DFT results

Zr6MoAg (space group C2/m, #12), lead on the molybdenum site, site fraction 1/4 by PET-OMat-S (machine-learned potential) => substitution energy -0.44 eV
Pd2In3 (space group P-3m1, #164), copper on the indium site (11-fold site), site fraction 1/18 by MACE-MPA-0 (machine-learned potential) => substitution energy 0.80 eV
CsPbInCl6 (space group P312, #149), aluminum on the lead site, site fraction 1/6 by SevenNet-l3i5 (machine-learned potential) => substitution energy -1.28 eV
CsRbH2 (space group P4/mmm), Ba substituting for Cs, 1 in 8 by MACE-MPA-0 (machine-learned potential) => substitution energy -0.35 eV
MgZnSn2As4 (space group I-4, #82), gallium on the magnesium site, site fraction 1/5 by PET-OMat-S (machine-learned potential) => substitution energy 0.44 eV
Ru3RhAl4 (space group P4/mmm, #123), cadmium on the aluminum site (next to 4 Rh and 4 Ru), site fraction 1/16 by r2SCAN => substitution energy 2.92 eV
β-ZnP2, indium on the zinc site (site 1 of 2), site fraction 1/8 by LDA => substitution energy 1.17 eV
Nb5WC2N4 (space group Imm2, #44), tantalum on the niobium site (site 1 of 3), site fraction 1/10 by r2SCAN+rVV10 => substitution energy -0.03 eV
Mg2ScNi9 (space group R-3m, #166), lithium on the magnesium site, site fraction 1/6 by PBEsol => substitution energy 0.62 eV
orthorhombic Cu2GeSe3 (space group Imm2), Au substituting for Ge, 1 in 5 by r2SCAN+SOC (remark: doubtful: it includes the strain energy of another functional's geometry) => substitution energy 0.85 eV
YSc2Rh3 (space group P4/mmm, #123), gold on the rhodium site (13-fold site), site fraction 1/12 by rMS-RPBEl (remark: doubtful: it includes the strain energy of another functional's geometry) => substitution energy 0.23 eV
L12 VPd3, bismuth on the palladium site, site fraction 1/24 by HSE06 (remark: doubtful: it includes the strain energy of another functional's geometry) => substitution energy -2.49 eV
InAl3P2As2 (space group P3m1, #156), tellurium on the phosphorus site (next to 1 Al and 3 In), site fraction 1/18 by r2SCAN => substitution energy 1.66 eV
Ca2Ag (space group I4/mmm), Au substituting for Ag, 1 in 9 by r2SCAN => substitution energy -1.19 eV
rutile-type SiO2, rhenium on the silicon site, site fraction 1/16 by LDA (remark: doubtful: it includes the strain energy of another functional's geometry) => substitution energy 6.79 eV
CdAlSbTe (space group R3m, #160), zinc on the cadmium site, site fraction 1/7 by HSE06 (remark: doubtful: it includes the strain energy of another functional's geometry) => substitution energy -0.09 eV